Calculations on BiLiRb2 (space group Cmcm, no. 63) ((001)-plane biaxial strain: -2%) with PET-OMat-S (machine-learned potential) yield a minimum optical phonon frequency ω_min at the Γ point (imaginary modes negative) of 34.89 1/cm.

Calculations on BaCu2GeS3Se (space group P1) with PBEsol yield a minimum optical phonon frequency ω_min at the Γ point (imaginary modes negative) of 36.50 1/cm.

Calculations on SrKAs (space group F-43m, no. 216) with PBEsol yield a minimum optical phonon frequency ω_min at the Γ point (imaginary modes negative) of 118.4 1/cm, an average high-frequency dielectric constant of 5.963, a mean long-wavelength refractive index of 2.442 and an optical anisotropy Δn (ne − no) of 0.000.

With PBEsol, we obtain for Ti4Bi2O11 (space group C2/m, no. 12) a minimum optical phonon frequency ω_min at the Γ point (imaginary modes negative) of -25.64 1/cm.